DFT results

With DFT (r2SCAN), we obtain for a Ga atom (bonded to 4 O; 3.89 Å from the defect) at interstitial H (charge -1; as a hydroxyl; nearest metals Ga at 2.4 Å, Zn at 2.5 Å, Zn at 2.5 Å, In at 2.6 Å and In at 3.1 Å) in reduced-density amorphous InGaZnO₄ (ρ = 5.24 g cm⁻³) (remark: such values missed their lab check; a learned potential made the glass; metals trap two of the electrons, and in HSE06 such forms are almost never as stable as charge +1; includes a lasting rearrangement of the glass) a ⁷¹Ga NMR quadrupolar coupling parameter C_Q of -10.7 MHz and an EFG asymmetry parameter η of 0.72.